First-principles data

crystal & symmetry & case & method & remark & electron affinity [eV] \\
\hline
ordered MoS₀.₅Te₁.₅ & C2/m & 2D sheet, 2L & r2SCAN & - & 3.7 \\
CsY₂TlSe₄ & P6̄m2 & (112̄0) surface plane, t_film = 10.3 Å & optPBE-vdW & - & 2.6 \\
scheelite-type strontium chromate & - & (001) surface plane, t_film = 6.1 Å & MS1 & - & 4.1 \\
CdSnHg₂Se₄ & Pmn2₁ & (110) surface plane, t_film = 11.4 Å & HSE06 & - & 3.6 \\
CaMgGe & Pnma & (001) surface, 12.4 Å film & PBEsol & - & 2.6 \\
ordered Sc₀.₂In₀.₈N & - & thin film exposing the (100) face, thickness ≈ 7 Å, indexed as {310} in the underlying cubic cell, Al substituted for the outermost In & PBEsol & - & 4.7 \\
rubidium hydrosulfide & P2₁/m & (010) surface plane, t_film = 10.1 Å & r2SCAN & - & 1.3 \\
RbNiBr3 & P63/mmc & (11-20) surface, 7.2 Å film & r2SCAN & not the ground state & 4.1 \\
ordered CdSe₀.₅Te₀.₅ & P4/nmm & (100) surface plane, t_film = 8.3 Å & HSE06 & doubtful: this k-mesh is coarse for a metal & 3.6 \\
ordered In₀.₅Ga₀.₅P & Cm & (010) surface plane, t_film = 8.0 Å & HSE06 & - & 3.8 \\
cesium hexachloroosmate & Fm3̄m & (111) surface plane, t_film = 11.7 Å & PBEsol+SOC & - & 4.8 \\
IrPTe & P21/c & (001) surface, 9.1 Å film & r2SCAN & - & 4.6 \\
orthorhombic BeSiN2 & Pna21 & (100) surface, 12.4 Å film & PBEsol & - & 3.4 \\
NdY₃S₆ & P2₁/m & (010) surface plane, t_film = 5.9 Å & HSE06 & - & 3.2 \\
SnSSe & - & As substituting for S in a sheet, 1 in 12 & HSE06 & - & 5.6 \\
La2CrO6 & C2/c & (001) surface, 4.0 Å film & optB88-vdW & - & 2.7 \\
Ba2MgF6 & P-3m1 & (10-10) surface, 14.9 Å film & HSE06 & - & 0.5 \\
SrSbAsO₆ & P312 & (112̄0) surface plane, t_film = 5.1 Å & HSE06 & - & 2.9 \\
ordered Mg₀.₅Zn₀.₅Se & Pmc2₁ & (010) surface plane, t_film = 14.2 Å & r2SCAN & - & 3.5 \\
Rb₂CdSnTe₄ & I4̄2m & (100) surface plane, t_film = 4.4 Å & HISS & - & 3.4 \\
CaSnO3 & - & (110) film, about 12 Å thick (on the ordered crystal's own axes), with Sr for the outermost Ca & HSE06 & doubtful: the cells may differ in a second way, such as a distortion that only some of them made, so their differences needn't come from the stated change & 2.7 \\
sellaite (magnesium fluoride) & - & (100) surface plane, t_film = 13.9 Å & HSE12 & - & 2.3 \\
Cs₂K₂CdP₂ & R3̄m & (112̄0) surface plane, t_film = 8.6 Å & r2SCAN & - & 2.0 \\
K₃NbSe₂Te₂ & Fmm2 & (110) surface plane, t_film = 20.2 Å & HSE06 & - & 3.5 \\